Simulation summary

When the Nᵢ–Oᵢ complex in diamond cubic silicon [Fd3̄m, #227] (charge -1, Cs symmetry, local vibrational mode: the 3rd highest of 5, mainly a stretch of Si-N) is calculated with r2SCAN meta-GGA, the vibrational frequency in the harmonic approximation is 789 1/cm, the ω_harm (64-site cell, 1 k-point) is 789 1/cm, the harmonic vibrational frequency with the defect's ¹⁴N replaced by ¹⁵N is 769 1/cm and the harmonic frequency with one ²⁸Si atom 1.75 Å from the defect's N replaced by ³⁰Si is 784 1/cm.

We ran r2SCAN meta-GGA on the Cu_Zn–Li_Zn complex in wurtzite zinc(II) oxide (lowest-energy configuration for each charge state) (remark: not checked against measurements) and found that its minimum principal component of the elastic dipole tensor, charge state -1, Fermi level at the valence band maximum (positive for expansion) is -6.1 eV, its intermediate principal component of the defect elastic dipole in charge state -1, Fermi energy at the valence-band maximum, positive for a defect that expands the host is -4.0 eV and its P1 in the -1 charge state for EF = Ev (elastic dipole principal values ordered P1 ≥ P2 ≥ P3, positive for dilatation of the crystal) is -2.7 eV.

When gaseous GeMe(OH)2 (name: dihydroxo(methyl)germanium) is calculated with binary-encounter-Bethe (BEB) theory on Hartree-Fock orbitals with an ωB97M-V threshold (remark: not checked against measurements), the total electron ionization (EI) cross-section maximum is 9.39 Å² and the E(σ_max) for electron-impact ionization is 80 eV.

We ran ωB97X-D3(BJ) on gaseous SO3 (name: sulfur trioxide) and found that its Hirshfeld charge of the sulfur atom is 0.66 e and its Hirshfeld partial charge on each oxygen atom is -0.22 e.

We ran PBE0-D3(BJ) on the gas-phase reaction In(NHMe)3 → InH(NHMe)2 + HN=CH2 and found that its magnitude of the imaginary frequency at the transition state is 728 1/cm, its C···H separation in the TS structure for the bond undergoing scission is 1.707 angstrom, its In···N separation in the TS structure for the bond undergoing scission is 2.278 angstrom and its dTS(In-H), forming bond is 1.910 angstrom.

We ran PBEsol + Boltzmann transport with a constant mean free path on Y₁₁Ni₄In₉ [Cmmm, #65] (geometry optimized at the r²SCAN level, axis convention c < a < b) (remark: the same calculation in r2SCAN missed its lab check; the mean Hall coefficient's sign depends on the scattering that is assumed; so anisotropic that a polycrystal's value can lie far from the mean) and found that its ordinary low-field Hall coefficient RH for B ∥ a at 295 K (negative for electrons) is -2.25 ×10⁻¹⁰ m³/C, its ordinary RH (B ∥ b, B → 0, 295 K) is -3.65 ×10⁻¹⁰ m³/C, its low-field ordinary RH (295 K, H ∥ c) is 18.3 ×10⁻¹⁰ m³/C and its ordinary RH at 295 K (low-field limit, directional average, negative if electron-like) is 4.15 ×10⁻¹⁰ m³/C.

When an O atom (bonded to 1 In and 2 Ga; 3.86 Å from the defect) at interstitial H (charge +1; as a hydroxyl; nearest metals Ga at 2.3 Å, Zn at 2.4 Å, Zn at 2.7 Å, Zn at 2.7 Å and Ga at 3.2 Å) in non-crystalline In–Ga–Zn oxide with [In]:[Ga]:[Zn] = 1:3:2 is calculated with HSE06 on r²SCAN geometries (remark: such values missed their lab check; a learned potential made the glass), the oxygen-17 quadrupolar coupling C_Q is -2.80 MHz.

We ran r²SCAN with HSE06 band edges on Ti_Al in CuAu-ordered Ga₀.₅Al₀.₅As [P4̄m2, #115] (chemically ordered alloy) (remark: such peaks were too low in GaN; this method missed its lab check on levels) and found that its emission peak energy for radiative electron capture in charge state +1 is 0.97 eV.

When Ge:C (Fd-3m, [C] = 8.1×10²⁰ cm⁻³, 1.85% of Ge sites) (periodic neutral impurities, r2SCAN lattice of the undoped host, spin-orbit coupling neglected, conduction band minimum taken at the L point) is calculated with TASK on r²SCAN geometries (remark: not checked against measurements; the doped cell is a semimetal), the conduction valley offset ΔEΓ from the band edge (undoped host) is -0.077 eV, the undoped-host conduction valley offset from the CBM at 0.81 along Γ→X is 0.439 eV and the change with doping in the height above the conduction band edge of the valley lying 0.81 of the way from Γ to X is 0.184 eV.

When a Ga atom (bonded to 5 O; 2.75 Å from the defect) at an O vacancy holding one H (charge -1; as H on metal; the missing O was bonded to 1 In, 1 Ga and 1 Zn; nearest metals In at 1.9 Å, Ga at 2.1 Å, Zn at 2.1 Å, Ga at 2.8 Å and Ga at 3.2 Å) in glassy InGaZnO₄ is calculated with LAK on r²SCAN geometries (remark: such values missed their lab check; a learned potential made the glass; it may ionize in a larger cell; metals trap two of the electrons, and in HSE06 such forms are almost never as stable as charge +1), the ⁷¹Ga quadrupolar coupling constant C_Q is 18.9 MHz.

When Si on W's site in W2C [P-31m] (rich limits set by the pure elements or spontaneous vacancies, ignoring other compounds) is calculated with RPBE on r²SCAN geometries (remark: not checked against measurements), the E_sol(Si), W-rich, μ_Si = E_bulk(Si) is 1.86 eV and the E_sol(Si), C-rich, μ_Si = E_bulk(Si) is 1.81 eV.

When the reaction Ru(C6H6)(tmm)(g) + 11/2 O2(g) → Ru(s) + C6H6(g) + 4 CO2(g) + 3 H2O(g) (tmm: trimethylenemethane) is calculated with rev-vdW-DF2 (remark: this method missed its lab check, putting depositions too far uphill), the electronic energy of reaction is -24.64 eV, the free energy of reaction, ΔGr, at 200 °C and a partial pressure of 1 bar for each gas is -25.40 eV, the free energy of reaction, ΔGr, at 300 °C and a partial pressure of 1 bar for each gas is -25.59 eV and the free energy of reaction, ΔGr, at 400 °C and a partial pressure of 1 bar for each gas is -25.78 eV.

When the dipolar dissociation (DD) channel e⁻ + BHFCl → Cl⁻ + [BHF]⁺ + e⁻ (gas phase) is calculated with CCSD(T)//ωB97X-D3(BJ) (remark: not checked against measurements), the thermodynamic energy threshold E_thr at 0 K is 9.67 eV.

When gaseous SnMe3(NSi2H6)⁻ (doublet, anion of: (disilylamido)trimethyltin) is calculated with ωB97X-D3(BJ) (remark: the ion is at best metastable), the minimum center–ligand bond length r(Sn–C) is 2.171 angstrom, the maximum centre-to-ligand Sn–C distance is 2.262 angstrom, the internuclear separation R(Sn–N) is 2.350 angstrom, the smallest ∠(C–Sn–C) is 98 deg, the θ_max(C–Sn–C) is 103 deg and the C-Sn-N bond angle (min.) is 92 deg.

We ran LC-ωPBE-D3(BJ)/SMD//B3LYP-D4 on the oxidation of the Si–C bond in low-k OSG (modeled as a Si(OSiH₃)₃-CH₃ cluster) by H₂O₂ in water (3 additional H2O treated explicitly, etchant at 1 mol dm⁻³, oxidation in one elementary step as an alternative to the lowest route found) (remark: this method missed its lab check) and found that its overall free-energy barrier ΔG‡ (25 °C, largest climb from the reactants or any earlier minimum) is 197.5 kJ/mol.

We ran ωB97M-V/SMD//B3LYP-D4 on the first transition state in the aqueous cleavage of the Ti-O bond of Ti(OH)3-OTi(OH)3 (a cluster model of TiO2) by two HF (3 further explicit waters, etchant at 1 mol/L, its parts already together, a path on which the metal first binds the new group; at this point: Ti-F forms) and found that its Ti-O Wiberg bond order (bond to the leaving group) is 0.92, its partial charge on the central Ti from IAO population analysis is 1.51 e, its charge of the departing O atom in the intrinsic atomic orbital basis is -0.74 e and its bond order (Wiberg) of the nascent Ti–F bond is 0.06.

We ran r²SCAN-D4//ωB97X-D3(BJ) on the gas-phase ion-pair formation e⁻ + Mo(iPrCp)2H → Mo(iPrCp)H⁺ + iPrCp⁻ + e⁻ (remark: not checked against measurements; a ground state's spin is unsure) and found that its thermodynamic energy threshold E_thr at 0 K is 9.19 eV.

When a short-circuited metal-ferroelectric-metal stack of orthorhombic Pca2_1 Hf₀.₅Zr₀.₅O₂(001) with SrO-terminated SrVO₃(001) on both sides (8 cation planes thick, ordered alloy, cubic perovskite SrVO3 strained to fit the film, abrupt single-domain model, polarization counted from cubic fluorite) is calculated with r²SCAN+rVV10 (remark: not checked against measurements), the average out-of-plane polar cation–anion displacement in the bulk is 0.29 angstrom.

We ran ωB97X-D3(BJ) on the transition state of the gas-phase ligand exchange Cu(P(CH3)3)(acac) + AlH3 → CuH(P(CH3)3) + AlH2(acac) (singlet path, step 2 of 2; acac: acetylacetonate) and found that its imag. freq. (abs. value) is 115 1/cm, its r_Cu–Al (extra reactant–reactant bond) is 2.37 angstrom, its MBO of the extra Cu–Al bond between the two reactants is 0.36, its r_Cu–H (extra reactant–reactant bond) is 1.76 angstrom, its MBO of the extra Cu–H bond between the two reactants is 0.35 and its Hirshfeld charge of the first reactant fragment is 0.26 e.

When CH₃CCHC(CH₃)O(ads) → CH₃C(CH)O(ads) + CH₃C(ads) on mixed-terminated (Al/Co) CoAl(110) is calculated with rev-vdW-DF2 (remark: this method missed its lab check), the activation barrier relative to the adsorbed reactant is 0.47 eV.

When the Cd + Hf system (two neutral atoms in free space) (lowest-lying state found, central collision (b = 0), energy in the centre-of-mass frame) is calculated with scalar-relativistic r²SCAN (remark: not checked against measurements), the minimum interatomic separation R_min in a collision at 300 eV is 0.962 angstrom, the minimum interatomic separation R_min in a collision at 1000 eV is 0.727 angstrom and the minimum interatomic separation R_min in a collision at 3000 eV is 0.535 angstrom.

We ran rev-vdW-DF2 on the reaction AlH(Me-amd)* → Al(Me-amd)* + H* on Al/Ir-terminated IrAl(110) (Me-amd: N,N'-dimethylacetamidinate) and found that its TS Al···H distance (bond cleavage) is 3.00 angstrom, its ν‡ (magnitude of the imaginary frequency, fixed slab) is 331 1/cm, its net Bader charge on the adsorbate in the activated complex is 1.15 e and its zero-point vibrational energy correction to the forward reaction barrier is -0.07 eV.

We ran scalar-relativistic CCSD(T) on an isolated pair of neutral O and Se atoms (lowest electronic state found, relative to the separate atoms) (remark: not checked against measurements) and found that its E_int at R = 1 Å is 34.50 eV, its E_int at R = 1.1 Å is 16.65 eV, its E_int at R = 1.2 Å is 6.370 eV, its E_int at R = 1.3 Å is 0.633 eV, its E_int at R = 1.4 Å is -2.405 eV and its E_int at R = 1.5 Å is -3.847 eV.

We ran a mean-field microkinetic model on RPBE//rev-vdW-DF2 (worse than guessing on published processes) on thermal ALD of Mo on Mo(110) from Mo(CH2CHCH2)4, then H2O2 (doses: 10 Pa for 2 s then 100 Pa for 10 s, with 5 s purges) (remark: this model missed its lab check; the precursor already loosens a ligand as it lands; the model has no sink for the precursor's carbon, so any that stays limits growth; saturation is unsure, as dense layers rebuild the surface) and found that its T_min of the ALD window (scan range 50–400 °C) is 350 °C.

When gaseous Sc(SiH3)2 (name: bis(silyl)scandium) is calculated with ωB97M-V//ωB97X-D3(BJ) (remark: not checked against measurements), the IE_ad (rearranged cation structure) is 6.13 eV.

When Ir(cyclo[CCH2CH2CHCHCH2CH2CH])(EtCp) adsorbed on Ir(211) is calculated with rev-vdW-DF2 (remark: this method missed its lab check), the formation energy relative to Ir(s), CH₄(g) and H₂(g) is 10.29 eV.

We ran RPBE-D3//r²SCAN+rVV10 on tBuCOOH adsorbed on hydroxylated monoclinic ZrO2(-111), with 4.5 bridging OH per nm² (coverage 0.75 per nm², reacted: split into C5H9O2 (on Zr) and H (on O), 1 O-H bond opened) (remark: not checked against measurements; other products may be lower) and found that its reactive adsorption energy from the gas (negative if exothermic) is -1.27 eV.

When EtOH adsorbed on hydroxylated monoclinic HfO2(-111), with 2.3 terminal OH and 2.3 bridging OH per nm² (adsorbed without dissociation, 0.76/nm²) is calculated with r²SCAN+rVV10, the substrate deformation energy E_def,sub is 0.28 eV, the adsorbate deformation energy is 0.07 eV, the interaction energy of the deformed adsorbate and surface is -1.84 eV and the Ec^nl contribution to E_ads is -0.27 eV.

When the aqueous cleavage of the Si-O bond of Si(CH3)3-OSi(OH)3 (a cluster model of a silylated oxide or low-k film) by water (helped by ethylenediamine) (3 additional explicit water molecules, 1 M etchant, associative mechanism) is calculated with PBE0-D3(BJ)/SMD//B3LYP-D4 (remark: this method missed its lab check), the overall free-energy barrier ΔG‡ (25 °C, largest climb from the reactants or any earlier minimum) is 94.5 kJ/mol and the log10 k (Eyring, per bond, k in s⁻¹, 25 °C, 1 M etchant) is -3.8.

When the reaction N-H* + B2H6 → N-B2H5* + H2 on amorphous Si₂N₂O surface terminated with 1.7 NH₂, 3.4 OH and 3.4 NH groups per nm² (1.18 nm² periodic slab, gas held at 10 Pa) is calculated with transition-state theory on HSE06-D3(BJ)//r²SCAN+rVV10 (remark: r2SCAN+rVV10 missed its lab check on sticking probabilities; a lower path may exist; its edge-sharing tetrahedra may be unusually reactive; one patch of a glass that a learned potential made; other bonds change too; the slab has a lower form; with estimated vibrations), the log₁₀ of the net reaction rate per surface site (s⁻¹) at 150 °C, side reactions ignored is -9.9, the log₁₀ of the net reaction rate per surface site (s⁻¹) at 250 °C, side reactions ignored is -7.8, the log₁₀ of the net reaction rate per surface site (s⁻¹) at 350 °C, side reactions ignored is -6.4 and the log₁₀ of the net reaction rate per surface site (s⁻¹) at 450 °C, side reactions ignored is -5.3.

When a Si dangling bond (backed by two N and one O) near the interface of Si4O5N2 on Si(001) (4.1 Å into the amorphous Si4O5N2 from interface 1, total charge 0, reaction: Si-H + H2O → Si-OH + H2) is calculated with r²SCAN+rVV10 (remark: one path at one site in one model; an end point may not be fully relaxed; not checked against measurements), the initial-state energy relative to the isolated neutral passivated site and gas-phase H₂O is -0.49 eV and the E_final − [E(isolated neutral passivated site) + E(H₂O, gas)] is -2.40 eV.

We ran HSE06 hybrid DFT on interstitial C near the interface of SiO2 on 4H-SiC(11-20) (0.9 Å into the amorphous SiO2 from interface 1, bonded to 1 C + 1 O at charge +2, bonded to 1 O at charge -2) (remark: one site in one model; one charge is only metastable; includes a wider rearrangement of the stack; the defect moves or rebonds away from this site; not converged with the cell's size; its depth differs with its charge; this method missed its lab check) and found that its (0/-2) charge transition level above the VBM of amorphous SiO₂ is 5.65 eV and its (0/-2) charge transition level below the CBM of amorphous SiO₂ is 1.83 eV.